Simulation summary

Calculations on an ordered alloy formed by replacing 1 out of every 8 Al atoms with B in aluminium nitride (P6_3mc, hexagonal) (wurtzite-type, uncharged Al7BN8 cell in space group P3m1, under pure shear stress along [-12-10] on (10-10), remaining stresses relaxed) with r2SCAN meta-GGA (remark: past the peak, where the crystal may have given way) yield a distance between the B-N neighbours that the load stretches most (at 13% shear strain) of 2.522 Å.